{"compound": "wurtzite ZnO", "space_group": "P63mc", "system": "boron substitutional on zinc, net charge +1 e", "method": "r2SCAN + T-matrix", "remark": "not checked against measurements; the defect's scattering is probably a little low; a charged defect's resonance can depend on the cell's size", "lowest resonant phonon-scattering frequency (sharp or broad, from the scattering phase shifts) [THz]": 4.7}
{"compound": "Au", "space_group": "Fm-3m", "system": "beryllium diffusion via vacancies, substitutional on the Au site, paired with V_Au", "method": "DFT (r2SCAN)", "remark": "this method missed its lab check on differences between solutes", "activation energy of diffusion with equilibrium vacancies [eV]": 0.45, "activation energy of diffusion at a fixed vacancy concentration [eV]": 0.02}
{"compound": "adsorbed W monomer on ML 1T-HfSe2", "method": "transition-state theory on rev-vdW-DF2", "remark": "the same calculation in r2SCAN+rVV10 missed its lab check on barriers; the prefactor is assumed, and may be tenfold off", "rate per path of hopping in the easiest direction (25 °C) [s⁻¹]": 0.00046, "rate per path of hopping in the easiest direction (100 °C) [s⁻¹]": 1.0, "rate per path of hopping in the easiest direction (250 °C) [s⁻¹]": 7000, "rate per path of hopping in the easiest direction (400 °C) [s⁻¹]": 1e+06}
{"compound": "F-covered amorphous SiO2 (4.1 F atoms/nm²)", "system": "ligand transfer F* + SnCl4 → Cl* + SnFCl3, which hands Cl to a top Si atom (originally bonded to 3 O and 1 F), 1.45 nm^2 surface supercell", "method": "ωB97M-V//r2SCAN+rVV10 with a CCSD(T) cluster correction", "remark": "not checked against measurements; one patch of a glass that a learned potential made; the surface is metastable, as it has a lower form", "adsorption energy before reaction (negative if bound) [eV]": -0.61, "reaction energy (from the separated reactants to the separated products) [eV]": 0.97, "reaction energy (from the separated reactants to the adsorbed products, before desorption) [eV]": 0.64, "desorption energy of the gaseous product [eV]": 0.32}
{"compound": "Zn adatom on Pd(100)", "method": "DFT (PBEsol)", "distance to the nearest Pd atom (at its lowest site) [Å]": 2.48, "height above the clean surface's outermost atom (at its lowest site) [Å]": 1.49, "Bader charge (at its lowest site) [e]": 0.40, "magnitude of its Hirshfeld spin moment (at its lowest site) [μB]": 0.00}
{"compound": "cleavage of the Si–O bond in Si(OSiH3)2(CH3)-OSiH3, a molecular model of low-k organosilicate glass, by aqueous HF + H3O⁺", "system": "microsolvated by 3 additional H2O, c(preassociated etchant) = 1 mol/L, associative path", "method": "PBE0-D3(BJ)/SMD//B3LYP-D4", "remark": "this method missed its lab check", "Gibbs energy barrier at 25 °C (largest rise from the reactants or any minimum reached first) [kJ/mol]": 90.3, "log10 of the Eyring rate per bond in s⁻¹ (25 °C, 1 mol/L of preassociated etchant)": -3.0}
{"compound": "decomposition of SiHCl3* to SiCl3* + H* over Co/Si-terminated CoSi(100) in the presence of coadsorbed PF3 (4.3 nm⁻²)", "system": "cell cross-section 1.17 nm^2", "method": "harmonic transition-state theory on optB88-vdW//rev-vdW-DF2", "remark": "the same calculation in rev-vdW-DF2 missed its lab check on clean surfaces' barriers; may be too fast, as any rise to the separated fragments isn't counted", "log10 of the reaction probability per collision from the gas (300 °C, if the layer doesn't block it)": -0.4}
{"compound": "amorphous In-Ga-Zn-O (In:Ga:Zn = 3:2:1)", "system": "Ga atom (bonded to 4 O; 3.09 Å from the defect) at an O vacancy holding two H (charge 0; as two H on metals; the missing O was bonded to 1 In, 1 Ga and 1 Zn; nearest metals Ga at 1.8 Å, Zn at 1.9 Å, In at 2.2 Å, Ga at 3.2 Å and Ga at 3.5 Å)", "method": "DFT (r2SCAN)", "remark": "not checked against measurements; a learned potential made the glass; with the core hole its sign may differ", "initial-state Ga 1s binding-energy shift (relative to its element's mean in the defect-free film) [eV]": 0.24, "initial-state Ga 1s binding-energy shift (relative to the same atom without the defect) [eV]": 0.07}
{"compound": "amorphous HfO2/amorphous InGa3Zn2O8 heterostructure", "system": "Hf atom (bonded to 6 O at 2.01 to 2.25 Å and 1 F at 2.20 Å; bonded to the added F; 0.2 Å into the amorphous HfO2 from the interface) at an O vacancy with added 2 F (charge +2; 1.5 Å into the amorphous HfO2 from the interface) in a stack", "method": "r2SCAN ΔSCF on HSE06 geometries", "remark": "atoms' shifts narrowly missed their lab check; one small model of the interface; includes a wider rearrangement of the stack; the frozen core made Hf's shifts 21% too large in test molecules", "core-level Hf 4f binding-energy shift (relative to the mean line inside the amorphous HfO2 without the defect) [eV]": -0.05}
{"compound": "Rh", "space_group": "Fm-3m", "system": "atomic Cl adsorbate on the (111)-oriented surface, Cl in an hcp site at the close-packed B-type step (triangular microfacet) of unreconstructed vicinal (332), coordinated to 1 step-edge Rh and 2 terrace Rh, terrace width 12.3 Å, one Cl per 8.0 Å of step", "method": "DFT (PBEsol)", "remark": "not checked against measurements; on a coarse k-mesh; may be a saddle", "energy above its best site at the step [eV]": 0.26}
{"compound": "free-standing rs-MgO(100) (bulk space group Fm-3m, thickness of 7 cation layers)", "system": "dopants in the surface cation layer: 1 Sr for Mg in a bare 3×3 cell of 79 Å²", "method": "one-shot HSE06 on r2SCAN+rVV10 orbitals and geometries", "remark": "the same calculation in r2SCAN+rVV10 missed its lab check", "segregation energy from the film's middle (negative if favorable) [eV per Sr]": -2.678}
{"compound": "suspended 6-cation-layer-thick TiO2 membrane cut parallel to the (101) plane of anatase (I41/amd)", "system": "2×1 cell, bare, 2 Dy on Ti sites and 1 O vacancy per 39 Å² cell, dopants in the middle layers", "method": "one-shot HSE06 on r2SCAN+rVV10 orbitals and geometries", "remark": "not checked against measurements", "solution energy (taking up bixbyite Dy2O3 and giving off rutile TiO2) [eV per Dy]": 1.102}
{"compound": "monoclinic As2Se3", "space_group": "P21/c", "system": "interstitial Al", "method": "r2SCAN+rVV10", "distance from the Al atom to its nearest neighbour, Se (charge -1) [Å]": 2.34}
{"compound": "an extra Sb atom in amorphous SiBCN with 8% H", "system": "charge +2, mean over cells' lowest sites", "method": "DFT (r2SCAN)", "remark": "this method missed its lab check; the glass is a bond-switching model; the guest binds to a flaw of the glass in some cells; charge or spin leaves the guest in some cells", "distance from Sb to its nearest atom [Å]": 2.10}
{"compound": "Nb in place of one Ti atom 4.5 Å below the Si-terminated C49-TiSi2(021) surface", "system": "axes a < c < b", "method": "BEEF-vdW on rescaled rev-vdW-DF2 geometries", "remark": "the same calculation in rev-vdW-DF2 missed its lab check on pure metals; the real surface would probably be partly covered by its own adatoms", "substitution energy (Nb taken from solid Nb, Ti returned to solid Ti) [eV]": 0.26}
{"compound": "zircon (ZrSiO4)", "system": "phosphorus substitutional on silicon, net spin moment: 1 μB for charge 0, 0 μB for charge -1, metastable defect configuration for charge 0", "method": "DFT (r2SCAN)", "remark": "one charge is never the lowest (negative U); it has rearranged away from the named sites; this method missed its lab check", "transition level above valence band (0/-1) [eV]": 3.90, "transition level below conduction band (0/-1) [eV]": 1.34}
{"compound": "ZB InP", "system": "nitrogen substitutional on phosphorus neighboring an oxygen substitutional on phosphorus, charge -1, C1 but nearly Cs symmetry, local vibrational mode: the 2nd highest of 5", "method": "DFT (r2SCAN)", "isotope shift of the harmonic wavenumber (¹⁵N in place of ¹⁴N at the defect's N) [cm-1]": -14.7}
{"compound": "alpha-Al2O3", "space_group": "R-3c", "system": "arsenic substitutional on oxygen, net spin moment: 0 μB for charge +3, 1 μB for charge +2, metastable defect configuration for charge +2", "method": "DD-r2SCAN", "remark": "it has rearranged away from the named sites; one charge is never the lowest (negative U); from an extrapolated curve; such barriers missed their lab check, and real ones can be far lower", "classical capture barrier from the configuration-coordinate curves (electron capture at charge +3) [eV]": 1.27}
{"compound": "germanium interstitial in amorphous Cu50Ta50", "system": "largest-void insertion with ionic relaxation, mean of the per-site values", "method": "RPBE on r2SCAN geometries", "remark": "not checked against measurements; a learned potential made the glass", "solution energy (against bulk Ge) [eV]": -0.13, "solution energy at the easiest hop's saddle (against bulk Ge) [eV]": 0.62}
{"compound": "β-Si3N4(0001) covered with NH2 (6.0 nm⁻²) and NH (6.0 nm⁻²)", "system": "band of the free N-H stretch of hydrogen-bonded NH2 bonded to Hf and Si (the lower in wavenumber of 2 such; one mode per cell) at the reacting site before the step N-H* + N-Hf(NH2)3* → (N)2Hf(NH2)2* + NH3 (earlier: HfCl4 binds at N-H and loses Cl as HCl, then NH3 replaces the grafted group's Cl with NH2, releasing HCl (three times)), supercell cross-section 1.5 nm²", "method": "DFT (PBEsol)", "remark": "not checked against measurements", "infrared intensity (per cell, field normal to the surface) [km/mol]": 3.4}
{"compound": "tetragonal GeO2", "system": "Ar_i diffusion, path: the lowest for long-range travel along one line, charge 0", "method": "DFT (PBEsol)", "remark": "not checked against measurements", "lowest principal value of the saddle's elastic dipole less the ground state's orientation average (positive if it expands the crystal) [eV]": -4.4, "middle principal value of the saddle's elastic dipole less the ground state's orientation average (positive if it expands the crystal) [eV]": 1.6, "highest principal value of the saddle's elastic dipole less the ground state's orientation average (positive if it expands the crystal) [eV]": 10.7}
{"compound": "bare tetragonal SrTiO3(001), SrO-ended", "system": "ordered monolayer of the carboxylic acid C9H18O2 (R-COOH → RCOO* + H*, R = octyl, H* on a surface anion), 4.95 molecules per square nanometre, with 3 in the computational cell", "method": "rev-vdW-DF2", "remark": "not checked against measurements", "reaction energy per molecule (from the uncoated surface and the gas, negative if favourable) [eV]": -2.55, "reaction energy per area (from the uncoated surface and the gas, negative if favourable) [eV/nm²]": -12.6}
{"compound": "F on O's site in amorphous Ga-Zn oxide (Ga:Zn = 5:1)", "system": "at an O site originally bonded to Ga at 1.83 Å, Ga at 1.86 Å, Ga at 1.93 Å", "method": "DFT (r2SCAN)", "remark": "a learned potential made the glass; not checked against measurements; one site in one model", "Fermi level, counted upwards from the conduction band minimum, at which the ion takes two electrons and parts into a neutral O vacancy and a distant ion (charge +1) [eV]": 0.16}
{"compound": "P42/nmc tetragonal Hf0.5Zr0.5O2, Zn on 3.12% of cation sites, compensating O vacancies on 1.56% of O sites", "system": "epitaxially strained to the (111) plane of the polar phase at +2% biaxial strain, in its own lowest-energy orientation, single Zr16Hf15ZnO63 SQS", "method": "HSE06 on r2SCAN+rVV10 geometries", "remark": "not checked against measurements; the tetragonal cell is distorted, and is tetragonal only on average", "theoretical band gap (counting any defect levels) [eV]": 5.7}